Computed values

## RhFeNi₂O₆ (space group R3, No. 146), neutral Fe-on-Rh antisite (Fe(Rh)), 40 atoms per supercell
HSE03 results
calculated widest gap near the Fermi level: 0.925 eV
calculated gap between filled and empty levels: 0.209 eV
net spin moment of the cell: 33 μB
largest spin moment on one atom: 4.126 μB